Within r2SCAN, Ti2Fe3Sn [P-3m1, #164] is found to have a net magnetization of 0.75 μB per atom.
Cs2MoTeF12 [P1] was studied in r2SCAN+rVV10, where its net magnetization equals 0.00 μB per atom.
α-ThSi2-type LaSi2 was studied in r2SCAN, where its net magnetization equals 0.00 μB per atom.
Be32NiTe32 [R3m] was studied in r2SCAN, where its net magnetization equals 0.00 μB per atom.
CuGeO3 [P21/m, #11] was studied in r2SCAN+U+rVV10, where its net magnetization equals 0.00 μB per atom.
K4HgCdTe2 [R-3m, #166] was studied in r2SCAN+rVV10, where its net magnetization equals 0.00 μB per atom.
Al4Sb2Te3 [Imm2, #44] was studied in r2SCAN+rVV10, where its net magnetization equals 0.00 μB per atom.
Within r2SCAN, Pt4Cu2ZnAl [Cmmm, #65] is found to have a net magnetization of 0.00 μB per atom.
NaGdGe28Te6Se24 [P1, #1] was studied in r2SCAN (remark: the magnetic order is undecided), where its net magnetization equals 0.12 μB per atom.
Within r2SCAN, K4Pt3Bi2 [P-62m, #189] is found to have a net magnetization of 0.00 μB per atom.
NaCu5Cd2Ga4 [P4/mbm] was studied in r2SCAN, where its net magnetization equals 0.00 μB per atom.
Al7Te10 [R32, #155] was studied in r2SCAN+rVV10, where its net magnetization equals 0.00 μB per atom.
Ca2TaSbO7 [C2/m, #12] was studied in r2SCAN, where its net magnetization equals 0.00 μB per atom.
CIPS (CuInP2S6) was studied in r2SCAN, where its net magnetization equals 0.00 μB per atom.
Within HSE06, Mg2P2Se6 [R-3] is found to have a net magnetization of 0.00 μB per atom.
Within r2SCAN, AgHf3Ti8S16 [P-3m1] (remark: the magnetic order is undecided) is found to have a net magnetization of 0.00 μB per atom.
Within r2SCAN, Li18Cd11Sn9SbHS39 [P1, #1] is found to have a net magnetization of 0.00 μB per atom.
Within r2SCAN, BiBO3 [R-3, #148] is found to have a net magnetization of 0.00 μB per atom.
LiCu15InB15S32 [P-4] was studied in B3LYP, where its net magnetization equals 0.00 μB per atom.
Within r2SCAN, Na3Cu26 [P4/mmm, #123] is found to have a net magnetization of 0.00 μB per atom.
Within r2SCAN, Sc3InN2 [P63/mmc, #194] is found to have a net magnetization of 0.00 μB per atom.
Within LAK, SrMg3Be4Si8P16 [P-4, #81] is found to have a net magnetization of 0.00 μB per atom.
Y2(AsO4)(PO4) [I-4m2, #119] was studied in r2SCAN, where its net magnetization equals 0.00 μB per atom.
Within r2SCAN, Cu3Sb2Te3 [Pmmn, #59] is found to have a net magnetization of 0.00 μB per atom.